We ran DFT (PBEsol) on the band of the O-H stretch of OH bonded to Hf and Si (one mode per cell) at the reacting site before the step Hf-O-H* + SiH(NMe2)3 → Hf-O-SiH(NMe2)2* + HNMe2 (earlier: HfCl4 binds at O-H and loses Cl as HCl, then H2O replaces the grafted group's Cl with OH, releasing HCl (three times)) on hydroxylated α-cristobalite SiO2(101) (single silanols, 4.9 OH/nm²) (1.6 nm² cell) (remark: not checked against measurements) and found that its absolute IR intensity A per cell (E-field perpendicular to the surface) is 23 km/mol.